{"compound": "Co diffusion along the Σ19 (331)[1-10] symmetric tilt grain boundary in fcc Cu", "method": "GGA-PBEsol", "remark": "the same calculation in r2SCAN missed its lab check", "Em of the substitutional Co–Cu vacancy pair along [1-10] [eV]": 0.47, "Em of the substitutional Co–Cu vacancy pair along [11-6] [eV]": 0.51, "activation energy for migration of the Co interstitial or interstitialcy along [1-10] [eV]": 0.57, "activation energy for migration of the Co interstitial or interstitialcy along [11-6] [eV]": 0.64}